Computed values

compound & symmetry & case & method & filled surface states above valence top [eV] & empty surface states below conduction bottom [eV] & tensile surface stress averaged over directions [N/m] \\
\hline
MgBeO2 & Pna21 & (100) surface, ending in MgO over Be & r²SCAN & 0.23 & 0.88 & -0.1 \\